Simulation summary

- hydroxylated (101) face of α-cristobalite SiO2 with 4.9 OH nm⁻² present as single silanols, band of the O-H stretch of weakly hydrogen-bonded OH bonded to Si (the highest in wavenumber of 3 such; one mode per cell) at the reacting site after the step O-H* + HfCp2Cl2 → O-Hf(C5H5)2Cl* + HCl, in-plane cell area of 1.6 nm²: r2SCAN+rVV10 (remark: such values missed their lab check in r2SCAN+rVV10; the product may have lower forms; rough for a hydrogen-bonded group) anharmonic wavenumber (Morse estimate) 3608 cm-1